DFT results

| crystal | space group | system | theory | remark | log₁₀ c_v for 50% Cl trapping at 100 °C (c_v in vacancies per host atom) | log₁₀ c_v for 50% Cl trapping at 400 °C (c_v in vacancies per host atom) | log₁₀ c_v for 50% Cl trapping at 800 °C (c_v in vacancies per host atom) |
|---|---|---|---|---|---|---|---|
| tetragonal NbAl3 (niobium trialuminide) | I4/mmm, No. 139 | V_Nb–Cl complex | DFT (r2SCAN) | not checked against measurements | -64.1 | -35.5 | -22.3 |
| tetragonal Ti2N (dititanium nitride) | P42/mnm, No. 136 | V_N–Cl complex | DFT (r2SCAN) | not checked against measurements; the lowest interstitial has a host atom off its site, which may take a high barrier to reach; in the undisturbed crystal it would dissolve less, bind to vacancies more strongly and perhaps move faster | -25.4 | -13.9 | -8.5 |
| hexagonal ZrB2 (zirconium diboride) | P6/mmm, No. 191 | V_B–Cl complex | r²SCAN+rVV10 on rescaled r²SCAN geometries | not checked against measurements | -88.6 | -49.5 | -31.4 |
| hexagonal WC (tungsten carbide) | P-6m2, No. 187 | V_C–Cl complex | DFT (r2SCAN) | not checked against measurements; the small cell strains the interstitial, raising its energy | -105.4 | -58.2 | -36.2 |
| TiAlN2 | I41/amd | Cl trapped at a vacancy of Al | DFT (r2SCAN) | not checked against measurements; the small cell strains the interstitial, raising its energy; the lone vacancy reconstructs, with one Ti atom moved from its own site to a site of Al | -21.4 | -11.7 | -7.2 |